DFT results

r2SCAN meta-GGA gives Yb2SiO4 (Fddd) a formation energy of -3.21 eV/atom.

When PbF2 (alpha, Pnma) is measured, the formation enthalpy is -676.97 kJ/mol (298.15 K). r2SCAN+rVV10 gives lead(II) fluoride (P-62m, no. 189) a formation energy of -2.58 eV/atom.

r2SCAN+rVV10 gives Ca2RuO3Cl (Pmc21) a formation energy of -2.21 eV/atom.

r2SCAN+rVV10 predicts that the potassium copper beryllium phosphide K2CuBe3P3 (P6_3mc, no. 186) has a formation energy of -0.43 eV/atom.